Simulation summary

rhombohedral Bi2GeSe4 (R3m, No. 160), at T = 300 K by r2SCAN+rVV10 -> frequency below which heat is carried (50%) 39 cm-1, frequency below which heat is carried (90%) 83 cm-1
tetragonal AgThPO (P4/nmm, No. 129), electron carriers by r2SCAN + SOC (remark: The undoped crystal's own electrons and holes change the coefficient by 10 μV/K or more up to 10¹⁸ per cm³ at 300 K, up to 10¹⁹ at 600 K and up to 10¹⁹ at 900 K, and the second set's often at heavier doping and lower temperature too. Those values hang on the gap, and on giving electrons and holes the same relaxation time. r2SCAN usually makes a gap too narrow. HSE06 gives these bands a gap of 0.30 eV) -> Seebeck coefficient at 600 K (doping 1e+18 per cm³) -48 μV/K, Seebeck coefficient at 600 K (doping 1e+19 per cm³) -157 μV/K, Seebeck coefficient at 600 K (doping 1e+20 per cm³) -80 μV/K
tetragonal Ga4InCuSe8 (P-42m, No. 111) by r2SCAN+rVV10 and r2SCAN -> largest shear thickness coupling k2 0.5 %, largest clamped film e31f 0.12 C/m², largest harvesting figure 0.15 GPa
cubic InAuZr (F-43m, No. 216), at T = 300 K by r2SCAN meta-GGA -> frequency below which heat is carried (50%) 53 cm-1, frequency below which heat is carried (90%) 128 cm-1
tetragonal CrGaPtO6 (P42nm, No. 102) by r2SCAN meta-GGA -> rms displacement at 298 K (O, c) 0.059 Å, rms displacement at 298 K (O, perpendicular to c) 0.070 Å
ZnPdPt2O6 (Cmmm) by r2SCAN meta-GGA -> energy above hull 0.0 meV/atom, cohesive energy 4.26 eV/atom, density 9.80 g/cm³, formation energy with spin-orbit coupling -0.879 eV/atom
monoclinic In3MnMg2S8 (C2/m, No. 12), at T = 300 K by r2SCAN meta-GGA -> lattice thermal conductivity (a) 3.9 W/(m K), lattice thermal conductivity (b) 4.8 W/(m K), lattice thermal conductivity (c) 4.1 W/(m K)
theta-tantalum nitride (P-6m2, No. 187), hole-type charge carriers by r2SCAN + SOC (remark: The undoped crystal's own electrons and holes change the coefficient by 10 μV/K or more up to 10¹⁹ per cm³ at 300 K, up to 10²⁰ at 600 K and up to 10²⁰ at 900 K, and the second set's often at heavier doping and lower temperature too. Those values hang on the overlap, and on giving electrons and holes the same relaxation time. r2SCAN can close a real gap. HSE06 gives these bands no gap) -> highest power factor over relaxation time (300 K) 3.6 ×10¹⁰ W/(m K² s), highest power factor over relaxation time (600 K) 15 ×10¹⁰ W/(m K² s), highest power factor over relaxation time (900 K) 36 ×10¹⁰ W/(m K² s)